Computed values

- gaseous Se(SiMe3)Cl, name: chloro(trimethylsilyl)selenium: G0W0@ωB97X-D3(BJ)//ωB97X-D3(BJ) (remark: not checked against measurements) binding energy of occupied level 11, counted from the highest, with levels of like energy grouped 20.9 eV, binding energy of occupied level 12, counted from the highest, with levels of like energy grouped 22.4 eV, binding energy of occupied level 13, counted from the highest, with levels of like energy grouped 23.4 eV, binding energy of occupied level 14, counted from the highest, with levels of like energy grouped 25.6 eV